Calculated properties

| compound | system | functional | Wiberg bond order (WBO) of the boron–oxygen bond to the leaving group | q_IAO(central B) [e] | partial charge on the leaving oxygen from intrinsic atomic orbital analysis [e] | Wiberg bond index of the newly formed B–F bond |
|---|---|---|---|---|---|---|
| the second intermediate in the aqueous cleavage of the B-O bond of B(OH)2-OSi(OH)3 (a cluster model of borosilicate glass) by HF | 2 further explicit waters, etchant at 1 mol/L, associative path; at this point: adduct | ωB97M-V/SMD//B3LYP-D4 | 0.51 | 0.97 | -0.78 | 0.74 |